Relaxed structures from a DFT study of the ligand transfer F* + TiCl4 → Cl* + TiFCl3, which hands Cl to a top Al atom (originally bonded to 6 F) on α-AlF3(01-12) at its sixfold site

They can include metastable forms and reference structures, such as a clean host or a free molecule. Learned potentials proposed many of the starting structures, and made any amorphous part.

A slab (Al48Cl4F144Ti), relaxed in r2SCAN+rVV10 with the first 56 atoms held:
197
Lattice="13.872 0 0 0.5614 13.8607 0 0 0 27.5" pbc="T T F"
F 6.68 0.451 6
F 13.616 0.451 6.001
F 3.353 3.916 6
F 10.285 3.914 6.001
F 6.958 7.379 6.001
F 13.898 7.383 6
F 3.633 10.847 6
F 10.57 10.849 6
F 1.965 0.369 7.363
F 8.901 0.369 7.363
F 3.991 1.794 7.396
F 10.927 1.794 7.397
F 5.574 3.834 7.363
F 12.509 3.834 7.362
F 0.663 5.26 7.395
F 7.6 5.259 7.396
F 2.246 7.3 7.363
F 9.181 7.299 7.362
F 4.272 8.725 7.396
F 11.207 8.725 7.395
F 5.854 10.765 7.363
F 12.791 10.765 7.363
F 0.944 12.19 7.396
F 7.88 12.19 7.396
Al 0.153 0.141 7.579
Al 7.089 0.141 7.579
Al 3.762 3.606 7.579
Al 10.697 3.606 7.58
Al 0.434 7.072 7.579
Al 7.37 7.071 7.579
Al 4.042 10.536 7.579
Al 10.978 10.537 7.579
Al 3.605 0.18 7.966
Al 10.541 0.18 7.967
Al 0.277 3.646 7.966
Al 7.214 3.645 7.967
Al 3.886 7.111 7.966
Al 10.822 7.111 7.965
Al 0.559 10.576 7.966
Al 7.494 10.576 7.966
F 6.93 1.913 8.076
F 13.866 1.913 8.076
F 2.002 3.298 8.083
F 8.938 3.297 8.086
F 3.603 5.378 8.076
F 10.539 5.378 8.075
F 5.611 6.763 8.085
F 12.546 6.763 8.082
F 7.211 8.843 8.075
F 14.147 8.843 8.077
F 2.283 10.227 8.084
F 9.219 10.228 8.083
F 3.883 12.308 8.076
F 10.819 12.308 8.077
F 5.891 13.693 8.084
F 12.827 13.693 8.084
F 4.138 3.333 9.421
F 11.076 3.342 9.425
F 0.81 6.804 9.424
F 7.753 6.798 9.419
F 11.359 10.268 9.419
F 1.092 13.74 9.424
F 8.028 13.736 9.424
F 4.404 10.286 9.456
F 3.296 0.59 9.62
F 10.227 0.608 9.614
F 6.901 4.068 9.616
F 13.838 4.07 9.616
F 3.563 7.539 9.607
F 10.513 7.533 9.616
F 7.186 10.997 9.615
F 14.13 11.005 9.615
F 5.457 0.595 10.878
F 12.391 0.606 10.876
F 0.667 2.021 10.883
F 7.602 2.015 10.887
F 2.129 4.065 10.886
F 9.066 4.064 10.882
F 4.274 5.472 10.852
F 11.215 5.483 10.884
F 5.74 7.515 10.87
F 12.679 7.532 10.888
F 0.949 8.947 10.883
F 7.897 8.938 10.872
F 2.417 10.994 10.931
F 9.349 10.993 10.865
F 4.557 12.405 10.936
F 11.493 12.415 10.877
Al 0.271 0.281 11.142
Al 7.206 0.271 11.143
Al 3.881 3.737 11.138
Al 10.818 3.743 11.142
Al 0.557 7.208 11.141
Al 7.495 7.205 11.132
Al 11.096 10.675 11.134
Al 4.169 10.665 11.214
Al 10.679 0.282 11.35
Al 4.023 7.199 11.319
Al 0.696 10.682 11.347
Al 3.743 0.276 11.362
Al 0.415 3.747 11.354
Al 7.353 3.743 11.35
Al 10.964 7.212 11.352
Al 7.639 10.669 11.352
F 3.492 2.046 11.611
F 10.428 2.046 11.615
F 5.598 3.424 11.613
F 12.534 3.423 11.616
F 7.106 5.507 11.614
F 14.035 5.509 11.614
F 2.274 6.874 11.604
F 9.211 6.882 11.614
F 3.777 8.944 11.62
F 10.71 8.974 11.614
F 5.899 10.325 11.612
F 12.811 10.353 11.598
F 7.388 12.433 11.617
F 14.309 12.448 11.61
F 2.546 13.825 11.618
F 9.487 13.818 11.61
F 6.898 0.736 12.88
F 13.829 0.755 12.878
F 3.58 4.215 12.881
F 10.516 4.214 12.88
F 7.181 7.67 12.867
F 14.153 7.662 12.886
F 10.786 11.141 12.87
F 4.397 6.848 13.035
F 3.91 11.073 12.962
F 4.141 0.044 13.076
F 11.072 0.007 13.067
F 0.8 3.475 13.077
F 7.743 3.475 13.071
F 11.366 6.941 13.07
F 1.048 10.416 13.06
F 8.065 10.391 13.061
F 4.538 8.988 14.258
F 9.055 0.646 14.383
F 2.111 0.662 14.411
F 11.196 2.145 14.382
F 4.275 2.154 14.439
F 5.731 4.119 14.408
F 12.662 4.098 14.449
F 0.943 5.614 14.391
F 7.897 5.61 14.411
F 9.353 7.574 14.395
F 11.495 9.081 14.407
F 6.054 11.019 14.356
F 12.926 11.064 14.413
F 8.17 12.543 14.428
F 1.208 12.557 14.417
Al 0.375 0.432 14.526
Al 7.308 0.414 14.531
Al 3.993 3.884 14.529
Al 10.918 3.885 14.532
Al 0.65 7.345 14.547
Al 7.618 7.346 14.507
F 2.413 7.551 14.543
Al 11.191 10.818 14.519
Al 4.322 10.751 14.695
Al 4.209 7.311 14.804
Al 3.875 0.384 14.918
Al 10.807 0.41 14.909
Al 0.561 3.873 14.918
Al 7.495 3.862 14.909
Al 11.108 7.336 14.909
Al 0.818 10.806 14.883
Al 7.768 10.791 14.905
F 2.58 10.434 15.041
F 5.685 0.096 15.111
F 12.608 0.11 15.091
F 0.248 2.076 15.148
F 7.188 2.066 15.128
F 2.365 3.582 15.099
F 9.29 3.563 15.096
F 10.788 5.535 15.13
F 5.979 6.999 15.067
F 12.9 7.005 15.111
F 0.476 9.003 15.08
F 7.47 8.974 15.131
F 9.575 10.483 15.1
F 4.116 12.477 15.088
F 11.056 12.473 15.119
F 3.881 5.548 15.166
F 4.634 10.269 16.405
F 3.575 0.816 16.496
F 0.307 4.329 16.496
F 7.185 4.289 16.485
F 4.052 7.828 16.463
F 10.811 7.762 16.488
F 0.54 11.197 16.478
F 7.491 11.182 16.496
Cl 10.416 0.963 16.943
Ti 3.638 9.342 17.815
Cl 1.674 8.35 17.954
Cl 3.094 11.268 18.649
Cl 4.962 8.517 19.301

A slab (Al48Cl4F144Ti), relaxed in r2SCAN+rVV10 with the first 56 atoms held:
197
Lattice="13.872 0 0 0.5614 13.8607 0 0 0 27.5" pbc="T T F"
F 6.68 0.451 6
F 13.616 0.451 6.001
F 3.353 3.916 6
F 10.285 3.914 6.001
F 6.958 7.379 6.001
F 13.898 7.383 6
F 3.633 10.847 6
F 10.57 10.849 6
F 1.965 0.369 7.363
F 8.901 0.369 7.363
F 3.991 1.794 7.396
F 10.927 1.794 7.397
F 5.574 3.834 7.363
F 12.509 3.834 7.362
F 0.663 5.26 7.395
F 7.6 5.259 7.396
F 2.246 7.3 7.363
F 9.181 7.299 7.362
F 4.272 8.725 7.396
F 11.207 8.725 7.395
F 5.854 10.765 7.363
F 12.791 10.765 7.363
F 0.944 12.19 7.396
F 7.88 12.19 7.396
Al 0.153 0.141 7.579
Al 7.089 0.141 7.579
Al 3.762 3.606 7.579
Al 10.697 3.606 7.58
Al 0.434 7.072 7.579
Al 7.37 7.071 7.579
Al 4.042 10.536 7.579
Al 10.978 10.537 7.579
Al 3.605 0.18 7.966
Al 10.541 0.18 7.967
Al 0.277 3.646 7.966
Al 7.214 3.645 7.967
Al 3.886 7.111 7.966
Al 10.822 7.111 7.965
Al 0.559 10.576 7.966
Al 7.494 10.576 7.966
F 6.93 1.913 8.076
F 13.866 1.913 8.076
F 2.002 3.298 8.083
F 8.938 3.297 8.086
F 3.603 5.378 8.076
F 10.539 5.378 8.075
F 5.611 6.763 8.085
F 12.546 6.763 8.082
F 7.211 8.843 8.075
F 14.147 8.843 8.077
F 2.283 10.227 8.084
F 9.219 10.228 8.083
F 3.883 12.308 8.076
F 10.819 12.308 8.077
F 5.891 13.693 8.084
F 12.827 13.693 8.084
F 4.146 3.34 9.421
F 0.815 6.802 9.422
F 7.746 6.809 9.425
F 4.418 10.272 9.426
F 11.358 10.265 9.416
F 1.098 13.727 9.418
F 8.024 13.738 9.426
F 11.061 3.357 9.456
F 3.293 0.604 9.616
F 10.227 0.599 9.615
F 6.917 4.067 9.621
F 13.835 4.082 9.606
F 3.571 7.535 9.615
F 10.508 7.518 9.616
F 7.177 10.999 9.615
F 14.119 10.998 9.616
F 5.454 0.6 10.885
F 12.397 0.589 10.867
F 0.682 2.011 10.86
F 7.603 2.017 10.893
F 2.137 4.068 10.852
F 9.072 4.065 10.939
F 4.276 5.484 10.888
F 11.214 5.473 10.935
F 5.734 7.533 10.876
F 12.677 7.521 10.869
F 0.946 8.943 10.887
F 7.881 8.95 10.887
F 2.408 10.992 10.883
F 9.342 10.996 10.871
F 4.554 12.414 10.888
F 11.494 12.404 10.869
Al 0.273 0.274 11.13
Al 7.21 0.279 11.145
Al 3.884 3.744 11.137
Al 0.552 7.202 11.137
Al 7.487 7.209 11.143
Al 4.161 10.674 11.143
Al 11.095 10.67 11.129
Al 10.825 3.732 11.213
Al 10.682 0.27 11.349
Al 0.425 3.74 11.32
Al 3.742 0.284 11.353
Al 7.355 3.748 11.364
Al 4.024 7.214 11.35
Al 10.958 7.208 11.35
Al 0.694 10.673 11.351
Al 7.631 10.679 11.352
F 3.489 2.048 11.614
F 10.434 2.02 11.622
F 5.594 3.425 11.611
F 12.564 3.396 11.605
F 7.093 5.514 11.615
F 14.051 5.5 11.619
F 2.27 6.887 11.612
F 9.202 6.893 11.617
F 3.772 8.976 11.618
F 10.706 8.975 11.593
F 12.813 10.349 11.608
F 5.877 10.354 11.615
F 7.377 12.44 11.614
F 14.321 12.437 11.615
F 2.549 13.817 11.613
F 9.487 13.805 11.608
F 6.895 0.737 12.883
F 13.837 0.752 12.866
F 3.562 4.206 12.882
F 7.166 7.679 12.876
F 14.116 7.656 12.88
F 3.855 11.14 12.881
F 10.784 11.127 12.864
F 0.888 3.464 13.029
F 10.569 4.127 12.962
F 4.117 0.017 13.078
F 7.707 3.476 13.083
F 4.41 6.943 13.072
F 11.366 6.988 13.058
F 1.082 10.392 13.07
F 8.017 10.416 13.075
F 11.65 13.835 13.058
F 12.73 4.137 14.262
F 2.103 0.633 14.443
F 9.06 0.642 14.357
F 11.224 2.091 14.39
F 4.225 2.152 14.423
F 5.713 4.092 14.446
F 7.863 5.626 14.42
F 2.392 7.572 14.405
F 9.32 7.609 14.4
F 4.541 9.081 14.419
F 11.493 9.08 14.41
F 6.004 11.039 14.434
F 12.942 11.029 14.415
F 1.215 12.535 14.379
F 8.155 12.548 14.434
Al 0.363 0.404 14.511
Al 7.316 0.425 14.534
Al 3.974 3.888 14.533
F 0.95 5.612 14.495
Al 0.651 7.364 14.531
Al 7.584 7.357 14.525
Al 4.262 10.818 14.53
Al 11.196 10.807 14.511
Al 10.984 3.85 14.701
Al 0.545 3.848 14.8
Al 3.878 0.399 14.924
Al 10.806 0.397 14.9
Al 7.505 3.868 14.925
Al 4.159 7.336 14.91
Al 11.083 7.343 14.888
Al 0.832 10.801 14.908
Al 7.772 10.799 14.923
F 10.768 5.589 15.032
F 5.676 0.104 15.094
F 12.621 0.079 15.108
F 0.23 2.073 15.093
F 7.187 2.06 15.149
F 2.323 3.583 15.129
F 9.272 3.555 15.078
F 3.839 5.533 15.13
F 5.952 7.033 15.101
F 12.903 7.028 15.105
F 0.53 9.002 15.144
F 7.446 9.002 15.134
F 2.632 10.495 15.098
F 9.572 10.48 15.094
F 4.131 12.463 15.139
F 11.064 12.454 15.087
F 11.542 3.661 16.408
F 3.585 0.821 16.505
F 14.012 4.193 16.454
F 7.195 4.297 16.502
F 3.842 7.744 16.49
F 10.812 7.742 16.482
F 0.548 11.245 16.485
F 7.49 11.213 16.507
Cl 10.369 0.81 16.96
Ti 12.585 3.99 18.002
Cl 13.235 5.978 18.605
Cl 13.834 2.406 18.805
Cl 10.815 3.802 19.242
